Calculated properties

We ran DFT-r2SCAN on a (051)-oriented surface of Cu2SiO3 [Imm2] (outermost layer CuO, subsurface a half-occupied layer of O and Si, from the bulk band edges) and found that its conduction band minimum below the vacuum level is 4.92 eV.
When the (110) surface of Tm2ZnS4 [Pnma] (ending in 2 S over ZnS2, from the bulk band edges) is calculated with DFT-r2SCAN (remark: 4f levels left out), the conduction band minimum below the vacuum level is 3.95 eV.
We ran r2SCAN+rVV10 on a (001)-oriented surface of SrSnS2 [P2_1/c] (outermost layer S, subsurface Sn, from the bulk band edges) and found that its conduction band minimum below the vacuum level is 2.75 eV.
When a (001)-oriented surface of CaTi2O4-type MgCr2O4 (outermost layer MgO, subsurface O, from the bulk band edges) is calculated with DFT-HSE06, the conduction band minimum below the vacuum level is 2.62 eV.
We ran DFT-HSE06 on a (11-20)-oriented surface of CrWF6 [R-3] (outermost layer F, subsurface F and F, from the bulk band edges) and found that its conduction band minimum below the vacuum level is 3.89 eV.
When the (11-20) surface of AgCoF3 [R-3c] (ending in 2 F over F, from the bulk band edges) is calculated with DFT-HSE06, the conduction band minimum below the vacuum level is 4.00 eV.
We ran r2SCAN+U on a (01-12)-oriented surface of Mn3WO6 [R-3] (outermost layer MnO2, subsurface Mn, from the bulk band edges) and found that its conduction band minimum below the vacuum level is 2.92 eV.
When a (11-1)-oriented surface of M-type LuTaO4 (outermost layer O, subsurface Lu, from the bulk band edges) is calculated with DFT-HSE06, the conduction band minimum below the vacuum level is 0.82 eV.
When a (100)-oriented surface of SnSi2O6 [C2/c] (outermost layer O, subsurface Sn, from the bulk band edges) is calculated with DFT-r2SCAN, the conduction band minimum below the vacuum level is 4.47 eV.
When a (001)-oriented surface of Sr2MnMoO6 [P2_1/c] (outermost layer O, subsurface 2 Sr, from the bulk band edges) is calculated with r2SCAN+U, the conduction band minimum below the vacuum level is 1.74 eV.
When a (110)-oriented surface of double perovskite Ba2LuSbO6 (outermost layer 2 O, subsurface Ba2LuSbO2, from the bulk band edges) is calculated with DFT-r2SCAN, the conduction band minimum below the vacuum level is 1.82 eV.
When the (11-1) surface of Sn2Nb2O7 [C2/m] (ending in 2 O over SnNb, from the bulk band edges) is calculated with DFT-r2SCAN, the conduction band minimum below the vacuum level is 4.97 eV.
We ran DFT-r2SCAN on a (110)-oriented surface of Ag3PdF7 [Cm] (outermost layer Ag, subsurface F, from the bulk band edges) and found that its conduction band minimum below the vacuum level is 6.43 eV.
When a (100)-oriented surface of Cs2MnBr4 [Pnma] (outermost layer Cs, subsurface 2 Br, Br, Mn and Cs, from the bulk band edges) is calculated with r2SCAN+U+rVV10, the conduction band minimum below the vacuum level is 1.95 eV.
We ran DFT-HSE06 on a (100)-oriented surface of AgBi3O6 [P2/m] (outermost layer a half-occupied layer of O, subsurface Bi, from the bulk band edges) and found that its conduction band minimum below the vacuum level is 4.64 eV.
When a (010)-oriented surface of K2ZnCl4 [Pna2_1] (outermost layer K, subsurface 2 Cl, from the bulk band edges) is calculated with DFT-HSE06, the conduction band minimum below the vacuum level is 1.29 eV.
We ran DFT-r2SCAN on a (11-20)-oriented surface of Sr2BiIrO6 [R-3] (outermost layer O, subsurface O and O, from the bulk band edges) and found that its conduction band minimum below the vacuum level is 4.34 eV.
When a (241)-oriented surface of ordered Mg0.75Zn0.25O [Cmmm] (outermost layer Mg3ZnO4, subsurface Mg3ZnO4, from the bulk band edges) is calculated with DFT-r2SCAN, the conduction band minimum below the vacuum level is 1.43 eV.
In experiments on WO3 (P21/c), the electron affinity is 6.4 eV. When a (001)-oriented surface of tetragonal WO3 [P4/ncc] (outermost layer a half-occupied layer of O, subsurface W, 4 O, W and 2 O, from the bulk band edges) is calculated with DFT-r2SCAN, the conduction band minimum below the vacuum level is 6.77 eV.
When a (100)-oriented surface of GdAgSe2 [I4_1md] (outermost layer GdAgSe2, subsurface GdAgSe2, from the bulk band edges) is calculated with DFT-HSE06, the conduction band minimum below the vacuum level is 2.98 eV.
When the (121) surface of Cu3Mo2O9 [P-1] (ending in half a plane of O over Cu, from the bulk band edges) is calculated with DFT-r2SCAN, the conduction band minimum below the vacuum level is 5.63 eV.
We ran r2SCAN+rVV10 on the (130) surface of Bi3GaS6 [Cmc21] (ending in S over BiS, from the bulk band edges) and found that its conduction band minimum below the vacuum level is 4.18 eV.
We ran DFT-r2SCAN on a (21-34)-oriented surface of Y6WO12 [R-3] (outermost layer 2 O, subsurface Y6WO8, from the bulk band edges) and found that its conduction band minimum below the vacuum level is 2.19 eV.
When a (010)-oriented surface of Ho2Zn(SO4)2(TeO3)2 [P-1] (outermost layer O, subsurface O and OTe, from the bulk band edges) is calculated with DFT-HSE06 (remark: 4f levels left out), the conduction band minimum below the vacuum level is 2.62 eV.
We ran DFT-HSE06 on a (001)-oriented surface of InMoO4 [P2_1/c] (outermost layer O, subsurface O and Mo, from the bulk band edges) and found that its conduction band minimum below the vacuum level is 4.82 eV.
When a (110)-oriented surface of cubic antiperovskite Ca3AsN (outermost layer a half-occupied layer of Ca, subsurface CaAsN, from the bulk band edges) is calculated with DFT-HSE06 (remark: The ionisation energy lies outside the usual range, so it may be wrong), the conduction band minimum below the vacuum level is 0.41 eV.
We ran DFT-HSE06 on a (100)-oriented surface of Ruddlesden-Popper K3Zn2F7 (outermost layer K3Zn2F7, subsurface K3Zn2F7, from the bulk band edges) and found that its conduction band minimum below the vacuum level is 0.90 eV.
When a (100)-oriented surface of SrB4O7 [Pmn2_1] (outermost layer a half-occupied layer of SrO, subsurface B, from the bulk band edges) is calculated with DFT-r2SCAN, the conduction band minimum below the vacuum level is -2.69 eV.
We ran DFT-HSE06 on a (311)-oriented surface of BiScO4 [Cmmm] (outermost layer O, subsurface O and BiSc, from the bulk band edges) and found that its conduction band minimum below the vacuum level is 5.55 eV.
When the (011) surface of CsTmZnTe3 [Cmcm] (ending in Zn over Te, from the bulk band edges) is calculated with r2SCAN+rVV10 (remark: 4f levels left out), the conduction band minimum below the vacuum level is 3.18 eV.
When a (001)-oriented surface of ordered Mg0.2Hg0.8Te [I-4m2] (outermost layer a half-occupied layer of Hg, subsurface Te, Hg, Te and Mg, from the bulk band edges) is calculated with DFT-HSE06, the conduction band minimum below the vacuum level is 4.68 eV.
We ran DFT-HSE06 on a (01-12)-oriented surface of MgSe [R3m] (outermost layer a half-occupied layer of Mg, subsurface Se and Se, from the bulk band edges) and found that its conduction band minimum below the vacuum level is 3.32 eV.